DFT results

- non-crystalline In–Ga–Zn oxide with [In]:[Ga]:[Zn] = 2:1:3, O atom (bonded to 1 In and 3 Zn at 1.93 to 2.22 Å), pristine structure from quench run 5: LAK on r2SCAN geometries (remark: such values missed their lab check; a learned potential made the glass) quadrupole coupling C_Q of ¹⁷O -1.55 MHz
- CH3 adsorbed on Si-terminated tetragonal MoSi2(112) precovered with 8.1 Cl per nm², 1.24 nm² cell: RPBE//rev-vdW-DF2 (remark: the same calculation in rev-vdW-DF2 missed its lab check on clean surfaces; the surface itself rearranges; the layer rearranges into a higher form than its reference, and a lower one may exist; the layer has a lower arrangement that the search missed; may include a further rebuilding of the surface) adsorption energy (negative if bound) -1.31 eV, change in adsorption energy from the clean surface (positive if weaker) 1.17 eV
- the reaction Ir(CH2CHCH2)(CO)3(g) + HCHO(g) → Ir(s) + CH2CCH2(g) + 4 CO(g) + 3/2 H2(g): ωB97M-V with measured sublimation enthalpies (remark: this method missed its lab check) reaction enthalpy at 298 K 2.29 eV
- hydrogenated a-SiC containing 42 atom % H (Si$_{40}$C$_{44}$H$_{60}$ supercell), reaction Si-CH3 + H2S → Si-SH + CH4 of one molecule with one Si-CH3 bond, 1.87 Å Si–C bond, the one site taken for a low TS, attacked Si neighbours 1 H and 3 C, leaving C neighbours 3 H and 1 Si, 107°, 112° and 114° to the bond: PBE0-D3(BJ) on r2SCAN+rVV10 geometries (remark: not checked against measurements; the glass is a bond-switching model) energy of the molecule beside the bond before it reacts (relative to the free gas and the empty glass) -0.15 eV
- aqueous reaction S(O)2(OH)(OOH) + H16Si10 (SMILES [SiH2]1[SiH]2[SiH2][SiH]3[SiH2][SiH]1[SiH2][SiH]([SiH2]2)[SiH2]3) → H16OSi10 (SMILES O1[SiH2][SiH]2[SiH2][SiH]3[SiH2][SiH]1[SiH2][SiH]([SiH2]2)[SiH2]3) + H2SO4, 1 M undissociated species in pure water, implicit solvent only: r2SCAN-D4/SMD//B3LYP-D4 (remark: checked against only a few measurements) Gibbs energy of reaction at 25 °C -467.6 kJ/mol
- α-quartz SiO2 [P3221], C on O's site next to Ge on Si's site, in its lowest form at each charge: HSE06 (remark: not checked against measurements) transition level above valence band (0/-1) 4.72 eV, pressure coefficient of the transition level's height above the valence band (0/-1) -16 meV/GPa, pressure coefficient of the transition level's depth below the conduction band (0/-1) 121 meV/GPa
- Si0.5Ge0.5(100)-(2×1), with one H on each dimer atom, band of the N-C stretch of CH2 bonded to C and N (mixed with the N-C stretch of CH3 bonded to N; the higher in wavenumber of 2 such; 3 modes per cell) at the reacting site after the step Si-H* + Hf(NEtMe)4 → Si-Hf(NEtMe)3* + HNEtMe, 1.2 nm² cell: PBEsol (remark: not checked against measurements; one random arrangement of the alloy; the product may have lower forms; rough, from few k-points) infrared intensity (per cell, summed over both in-plane directions) 60 km/mol
- wurtzite ZnO [P63mc], Ba on Zn's site, neutral, 1e20 defects/cm³, averaged over directions: r2SCAN + T-matrix and Boltzmann transport (remark: this method missed its lab check; may not be converged in the phonon mesh) lattice thermal conductivity at 200 K 35.3 W/(m K), lattice thermal conductivity at 400 K 19.8 W/(m K), lattice thermal conductivity at 600 K 13.6 W/(m K)